We ran G0W0@ωB97X-D3(BJ)//ωB97X-D3(BJ) on gaseous SiH3CH2SiH2Me (name: 1,3-disilabutane) (remark: not checked against measurements) and found that its binding energy of occupied level 12 (counted from the highest, with levels of like energy grouped) is 22.3 eV and its binding energy of occupied level 13 (counted from the highest, with levels of like energy grouped) is 22.9 eV.